reaction Ru(EtCp)(dmpd)* → Ru(CH3C(CH)CHC(CH2)CH3)(EtCp)* + H* on Ru(0001) precovered with 10.1 H per nm², 1.59 nm² cell, dmpd: 2,4-dimethylpentadienyl by RPBE//rev-vdW-DF2 (remark: the search may have missed a lower arrangement of the layer; any barrier to entering the layer is left out) → ETS − E(gas-phase reactant) 2.21 eV
dissociation step Mo(C6H6)2(ad) → Mo(C6H6)(ad) + C6H6(ad) on Mo(110) precovered with 1.7 × 10¹⁴ C6H6/cm², 1.75 nm² cell by RPBE//rev-vdW-DF2 (remark: DFT didn't follow the whole path) → ETS − E(gas-phase reactant) 1.23 eV
decomposition of *RhCl(PF3)2 to *RhCl(PF3) and *PF3 on C2H5-modified Rh(111) (C2H5 coverage 5.1 nm⁻²), 1.57 nm² cell by RPBE//rev-vdW-DF2 → ETS − E(gas-phase reactant) 1.43 eV, TS energy shift, covered minus clean surface, gas-referenced 2.83 eV